DFT results

| Compound | Symmetry | Case | Theory | Remark | Result | experimental value |
|---|---|---|---|---|---|---|
| SSe2Y2 | Immm, no. 71 | under biaxial strain of +1.5% in the (100) plane | HSE06 | - | calculated bandgap energy 1.95 eV | - |
| Al2AsIn2N3 | Cmm2, no. 35 | - | SG4 | without LO-TO splitting | highest optical phonon frequency at Γ 615 1/cm | - |
| Co3Nb2O8 | P-1 | - | BEEF-vdW | - | largest local magnetic moment (spin contribution) 2.574 μB | - |
| Fe2NaS4Tl | C2, no. 5 | - | PET-OMat-S (machine-learned potential) | - | atomic volume 22.1 A^3/atom | - |
| CdHg2ZnTe2S2 | Cm | - | MACE-MPA-0 (machine-learned potential) | - | bulk modulus K 40 GPa | - |
| BaGa2GeMn | P4/mmm, no. 123 | under biaxial strain of -1.2% in the (100) plane | r2SCAN | - | atomic volume 20.4 A^3/atom | - |
| AgCd2GaTe4 | Pmn21 | - | LDA | doubtful: it includes the strain energy of another functional's geometry | heat of formation -0.25 eV atom⁻¹ | - |
| HfV4W | F-43m, no. 216 | - | r2SCAN | - | lowest q = 0 optical phonon frequency ν_opt (minus sign if imaginary) 145.7 1/cm | - |
| C2HfTaV | C2, no. 5 | - | MS-B86bl | - | atomic volume 13.0 A^3/atom | - |
| In3Pd2 | P-3m1, no. 164 | uniaxially strained by +1.2% along [0001] | r2SCAN | doubtful: the k-mesh, or the interpolation on it, may be too coarse | a-axis length 4.531 Å; lattice constant c 5.641 Å; shortest In nearest-neighbour distance 2.752 Å | unstrained In3Pd2 (D5_13, P-3m1): a = 4.52, c = 5.49 Å |
| Ta2VAlN2 | P4/nmm | - | PET-MAD-S 1.6 (machine-learned potential) | - | elastic stiffness coefficient c44 116.0 GPa; Voigt-Reuss-Hill Poisson ratio ν_VRH 0.288; polycrystalline longitudinal sound velocity 6.053 km/s; transverse sound velocity v_t of the polycrystalline aggregate 3.304 km/s; Debye temperature derived from elastic moduli 482.0 K | - |
| Al3As2B2P3 | R3m, no. 160 | +1.5% biaxial (0001) strain at constant perpendicular cell length | r2SCAN | without LO-TO splitting | highest optical phonon frequency at Γ 735 1/cm | - |
| BrH4ILiNaO2 | Pm, no. 6 | pressurized to 4 GPa | r2SCAN | - | a-axis length 5.258 Å; unit-cell parameter b 4.148 Å; lattice constant c 6.266 Å; crystallographic density D_x 3.317 g cm⁻³; mean NN distance 1.481 Å; shortest Li nearest-neighbour distance 1.925 Å | - |
| CaGeIn | P63/mmc, no. 194 | - | r2SCAN | - | atomic volume 24.0 A^3/atom | - |
| Cu2S3Si | Imm2, no. 44 | under biaxial strain of -2.25% in the (010) plane | MACE-MPA-0 (machine-learned potential) | - | atomic volume 17.3 A^3/atom | - |
| KLuPo2 | P63/mmc | - | r2SCANh | - | calculated smallest direct gap 2.415 eV | - |